AgMg₂AlS₄ [No. 31] was studied in r²SCAN, without spin-orbit coupling, over all directions, where its effective mass of electrons equals 0.27 m_e.
Within HSE06 with spin-orbit coupling where it matters, over all directions, double perovskite Ba₂ScTaO₆ [No. 225] is found to have an effective mass of electrons of 0.68 m_e.
Within r²SCAN+rVV10, without spin-orbit coupling, over all directions, ZnZrNb₂O₈ [No. 3] is found to have an effective mass of electrons of 2.58 m_e.
SrNb₂O₆ [No. 14] was studied in HSE06 with spin-orbit coupling where it matters, over all directions, where its effective mass of electrons equals 1.93 m_e.
Within HSE06 with spin-orbit coupling where it matters, over all directions, Bi₃GaO₆ [No. 36] is found to have an effective mass of electrons of 1.07 m_e.
Within HSE06 with spin-orbit coupling where it matters, over all directions, CaBiO3 [P21/c] is found to have an effective mass of electrons of 0.58 m_e.
Within DFT-r2SCAN, ZnBeSi2N4 [Pc] is found to have an effective mass of electrons of 0.40 m_e.
argyrodite-type Ag₇AsS₆ was studied in r²SCAN, without spin-orbit coupling, over all directions, where its effective mass of electrons equals 0.31 m_e.
Y₃SbO₇ [No. 63] was studied in HSE06 with spin-orbit coupling where it matters, over all directions, where its effective mass of electrons equals 0.57 m_e.
NdGa3(BO3)4 [R32] was studied in HSE06 with spin-orbit coupling where it matters, over all directions (remark: without spin-orbit coupling), where its effective mass of electrons equals 0.61 m_e.
Within r²SCAN+rVV10, CsHg(NO₃)Cl₂ [No. 194] is found to have an effective mass of electrons of 1.11 m_e.
Within HSE06 without spin-orbit coupling, over all directions, BaTa₂O₆ [No. 55] (carriers: electrons) is found to have an effective mass of electrons of 1.52 m_e.
Within HSE06 with spin-orbit coupling where it matters, over all directions, Ca₂SnO₄ [No. 227] is found to have an effective mass of electrons of 0.38 m_e.
Within r²SCAN, over all directions, Cd₄BeTe₅ [No. 82] is found to have an effective mass of electrons of 0.13 m_e.
GaAl₂N₃ [No. 36] was studied in HSE06 with spin-orbit coupling where it matters, over all directions, where its effective mass of electrons equals 0.30 m_e.
Cd₃BeS₄ [No. 121] was studied in r²SCAN, without spin-orbit coupling, over all directions, where its effective mass of electrons equals 0.22 m_e.